First-principles data

According to HSE, MoNiCu (P-6m2, no. 187) has a theoretical band gap of 0.00 eV.

At the r²SCAN level, neutral barium on the calcium site in BaCaMgZn (F-43m, no. 216) (32-site supercell) shows a density of states within about 0.4 eV of the Fermi level of 0.809 states/eV per atom.